DFT results

fergusonite lutetium orthoniobate, +1% (001) biaxial strain / HSE06 hybrid DFT / volume: 12.0 Å³/atom
orthorhombic Y2RuNiZn intermetallic in Imm2, +2% (001) biaxial strain / GGA-PBEsol / volume: 18.9 Å³/atom
monoclinic MgVO2 (magnesium vanadium oxide) in C2/m, ε_[100] = +2%, uniaxial / GGA-PBEsol / volume: 9.4 Å³/atom
orthorhombic CdHg4Se2Te3 in Imm2 / GGA-PBEsol / volume: 32.0 Å³/atom